DFT results

formula	space group	theory	remark	formation energy per atom [eV atom⁻¹]
monoclinic F8Ga2Ta	C2/m, no. 12	HSE	doubtful: it includes the strain energy of another functional's geometry	-2.64
Ba2Cu3O5	Cmmm	r²SCAN	-	-1.59
tetragonal AuCuZr	I4mm, no. 107	SevenNet-0 (machine-learned potential)	-	-0.36
orthorhombic InPdZr	Cmcm, no. 63	GGA-PBEsol	-	-0.58
HfWSi	Pnma	HSE	-	-0.67
Cs2La2ZnCdS6	Amm2	r2SCAN+D4	doubtful: it includes the strain energy of another functional's geometry	-1.80
Mg2Zn3S4Se	I-4m2	r²SCAN	-	-1.21
tetragonal Al2PdSrZn	I4mm, no. 107	HSE	-	-0.55
monoclinic Ge5SiSn4	Cm, no. 8	LDA	-	0.06
rhombohedral PbSe2Te2Zn3	R3m, no. 160	r2SCAN+rVV10	-	-0.52
tetragonal AlCo2Ga2Ir	I4mm, no. 107	HSE	doubtful	-0.46
orthorhombic AlCsSe2	Ama2, no. 40	LDA+SOC	doubtful: it includes the strain energy of another functional's geometry	-1.14